We ran M11 on Pb$_2$Cd$_3$SnSe$_6$ (P3m1) and found that its computed band-gap energy is 4.1 eV.
When TiIrO$_4$ (Pmmm) is calculated with BEEF-vdW, the computed band-gap energy is 0.0 eV.
We ran hybrid DFT (HSE06) on CdZn$_5$S$_6$ (R3) (+1.5% uniaxial strain along [11-20]) and found that its computed band-gap energy is 3.0 eV.
When C$_4$Br$_4$S$_3$ (P$\bar{1}$) (+1.5% biaxial strain in the (010) plane, other dimensions held) is calculated with r²SCAN+D3(BJ)-ATM, the computed band-gap energy is 1.5 eV.